Q: What does PBEsol+D3(BJ) give for a sheet of GeSSe [P3m1, trigonal] (2 layers)?
A: The energy of cleavage is 0.59 J m⁻².